Calculated properties

When C2N2O6Se2 (C2/c, #15) (on the lattice of C2N2O6S2) is calculated with DFT (LDA), the theoretical band-gap energy is 3.28 eV.

We ran DFT (r2SCAN) on Zr2Ti2CN3 (R3m) (-1.2% uniaxial strain along [0001]) and found that its unit-cell parameter a is 3.162 Å, its lattice parameter c is 30.40 Å, its theoretical density is 6.287 g/cc, its average nearest-neighbor distance ⟨dNN⟩ is 2.197 Å, its d_min(Zr–first shell) is 2.248 Å and its longest center-to-vertex distance in the Zr coordination polyhedron is 2.289 Å.

We ran DFT (r2SCAN) on V7Ru (I4/mmm, #139) and found that its density of states N(E) averaged over approximately EF ± 0.2 eV is 1.088 states/eV per atom.

When Nb2MoNi (Fm-3m, #225) is calculated with DFT (r2SCAN), the mean atomic volume is 15.6 Å³/atom.